InRu3Nb2 (P4/mmm, tetragonal), (110) face, d_slab = 9.0 Å | vdW-DF-cx | density of states within about 0.2 eV of the Fermi level 0.554 states/eV per atom
Cd2Hg3S2Te3 (Cm) | DFT (r2SCAN) (remark: doubtful: the k-mesh, or the interpolation on it, may be too coarse) | lattice constant a 7.711 Å | lattice constant b 4.471 Å
Ga2ZnSr (Cmcm, orthorhombic), (001) face, d_slab = 13.4 Å | rev-vdW-DF2 | work function 2.4 eV
Pd8BaP2 (C2/m, monoclinic), (001) face, d_slab = 15.0 Å | DFT (r2SCAN) | mean distance to the nearest neighbour 2.401 Å | distance between the film's outermost nuclei 13.18 Å | shortest distance between two atoms 2.226 Å
Ru2SrBaO6 (Imm2, orthorhombic) | MACE-MPA-0 (machine-learned potential) | volume 13 Å³ per atom
Sn2CrBaF8 (P-1, triclinic), Cu-on-Sn substitution, substituted fraction x = 1/6 | hybrid DFT (HSE06) | calculated widest gap near the Fermi level 2.717 eV | calculated gap between filled and empty levels 2.717 eV | net spin moment of the cell 11 μB | largest spin moment on one atom 3.183 μB
LaScNi4 (F-43m), Zr substituting for Sc, 1 in 4 | r2SCAN+rVV10 | density of states within about 0.4 eV of the Fermi level 0.676 states/eV per atom
VWS4 (Pmma, orthorhombic) | PET-MAD-S 1.6 (machine-learned potential) (remark: doubtful: it includes the strain energy of another functional's geometry) | energy of formation -1.0 eV per atom
orthorhombic V2O5 (Pmmn, orthorhombic), Re-on-vanadium substitution, substituted fraction x = 1/8 | PBEsol+U | net spin moment of the cell 2 μB | largest spin moment on one atom 0.932 μB
Al3P2As (P3m1, trigonal), Se-on-As substitution, substituted fraction x = 1/4 | DFT (r2SCAN) | lattice constant a 3.918 Å | lattice constant c 9.545 Å | mean distance from the doped site to its 4 nearest neighbours 2.524 Å | change in volume per atom -0.464 %
Zn7Mg2Sr3 (C2/m, monoclinic) | DFT (r2SCAN) | lattice constant a 10.05 Å | lattice constant b 5.787 Å | lattice constant c 9.548 Å | density 4.909 g/cm³ | mean distance to the nearest neighbour 2.909 Å | β of the conventional cell 110.5 °
Ga2PdHf (Pnma, orthorhombic) | rev-vdW-DF2 (remark: doubtful: it includes the strain energy of another functional's geometry) | energy of formation -0.6 eV per atom
Ba5AgZn4 (P4/mmm), (110) surface, 11.3 Å film | HSEsol | density of states within about 0.2 eV of the Fermi level 0.870 states/eV per atom
RhIr2 (P-3m1, trigonal) | PET-OMAD-S (machine-learned potential) | energy of formation 0.0 eV per atom
BiNiAsO5 (P-1, triclinic) | TASK | largest spin moment on one atom 1.729 μB
GaPd7As2 (I4/mmm, tetragonal), (100) face, d_slab = 5.9 Å | WC | density of states within about 0.2 eV of the Fermi level 0.423 states/eV per atom
Sn2In2AlPtSr3 (Amm2, orthorhombic) | hybrid DFT (HSE06) | calculated band gap 0.0 eV
B6C (R-3m, rhombohedral), Ga-on-C substitution, dopant: Ga, 25% | MS-B86bl (remark: doubtful: the average over energy may be far from the value at the Fermi level itself, and can even change the other way) | density of states within about 0.4 eV of the Fermi level 0.130 states/eV per atom
BaPt4Pd8 (C2/m), neutral Pd vacancy (10-fold site), 26-atom cell | hybrid DFT (HSE06) | density of states within about 0.4 eV of the Fermi level 0.782 states/eV per atom
Ca2LaRh (Cmcm) | DFT (PBEsol) (remark: without LO-TO splitting) | top optical phonon 199 cm⁻¹
BiYMg2O6 (R3, rhombohedral), neutral O vacancy (site 2 of 2), 40-site supercell | DD-r2SCANH | calculated gap between filled and empty levels 2.358 eV
PoBiBr (P3m1, trigonal) | PET-MAD-S 1.6+D3(BJ) (machine-learned potential) | lowest optical phonon at the zone centre (negative if imaginary) 63.41 cm⁻¹
HfGa2MgO6 (R3, rhombohedral) | r2SCAN-L | volume 11 Å³ per atom
Mo2SiGe3 (Cm), (010) surface, 8.2 Å film | DFT (LDA) (remark: doubtful: it includes the strain energy of another functional's geometry) | surface energy 2.5 J/m²
ZrHf7N6 (Pm, monoclinic), neutral N vacancy (site 5 of 6), 28-site supercell | r2SCAN-L | density of states within about 0.4 eV of the Fermi level 0.391 states/eV per atom
TiGeTe4, sheet | HSEsol+SOC | electron affinity 3.9 eV
Cd2Cu9Ca, (100)-oriented film, thickness t ≈ 8 Å | DFT (r2SCAN) | work function 4.4 eV
Cd5S3SeTe (Imm2), (010) surface, 8.5 Å film | r2SCAN+D3(BJ)-ATM (remark: doubtful: it includes the strain energy of another functional's geometry) | surface energy 0.5 J/m²
B-Ta2O5 (C2/c) | hybrid DFT (HSE06) | calculated widest gap near the Fermi level 4.671 eV | calculated gap between filled and empty levels 4.671 eV [lab value: Ta2O5 (phase not stated): band gap 4.0 eV]
ZrCo6Si4 (P-6m2, hexagonal), neutral Si vacancy (9-fold site), 33-site supercell | DFT (r2SCAN) | density of states within about 0.4 eV of the Fermi level 0.728 states/eV per atom
AlIrMnNb (F-43m, cubic), (110) face, d_slab = 10.7 Å | HISS | ionization potential 5.1 eV
CoNi2Ga (P4/mmm) | DFT (LDA) | net moment 0.4 μB per atom